Simulation summary

Task: estimate the hybrid DFT (HSE06) result for a Sr-on-Si substitution (Sr<sub>Si</sub>) in ZrSiO<sub>4</sub> (space group I4<sub>1</sub>/amd) (remark: this charge state isn't settled).
Answer: nearest-neighbour Sr–O distance, charge state +4 2.37 Å, off-center distance of the Sr dopant, charge state +4 1.08 Å, nearest-neighbour Sr–O distance, charge state +3 2.30 Å, off-center distance of the Sr dopant, charge state +3 0.96 Å, nearest-neighbour Sr–O distance, charge state +1 2.26 Å and off-center distance of the Sr dopant, charge state +1 0.81 Å

Q: What does DFT (r2SCAN) give for a Sr-on-Zr substitution (Sr<sub>Zr</sub>) in ordered Hf<sub>0.5</sub>Zr<sub>0.5</sub>O<sub>2</sub> (space group P2<sub>1</sub>) (an ordered alloy)?
A: The nearest-neighbour Sr–O distance, charge state +2 is 2.38 Å, the off-center distance of the Sr dopant, charge state +2 is 0.55 Å, the nearest-neighbour Sr–O distance, charge state -1 is 2.32 Å and the off-center distance of the Sr dopant, charge state -1 is 0.13 Å.